Computed values

Crystal & System & Functional & Remark & 0/-1 trap level above the valence band edge of 4H-SiC [eV] \\
\hline
H_i near the interface of nitrided SiO$_{2}$ with polar-face 4H-SiC & d = 3.5 Å into a-SiO$_{2}$ from interface #1, 4H-SiC(0001) (Si face)/SiO$_{2}$ (nitrided), CN = 1 (to C) for q = +1, CN = 1 (to Si) for q = -1 & HISS & one site in one model; a metastable level in HSE06; its depth differs with its charge; the same calculation in HSE06 missed its lab check & 1.76 \\